Computed values

The reaction Si-H* + SiMe3(NMe2) → Si-NMe2* + SiHMe3 (SiMe3(NMe2) = (dimethylamino)trimethylsilane) on (101) face of α-cristobalite (SiO2) bearing 4.9 silicon–hydrogen bonds per square nanometer (1.63 nm² supercell, gas pressure 10 Pa) was studied in transition-state theory on HSE06-D3(BJ)//r2SCAN+rVV10 (remark: not checked against measurements), where its log10[k_des(product) (s⁻¹)] at 250 °C equals 12.7.